Computed values

Ag2Pd3Sn (P2/m, monoclinic) / PET-OMat-S (machine-learned potential) / lowest Γ-point phonon frequency excluding acoustic modes (imaginary reported as negative) 49.06 cm^-1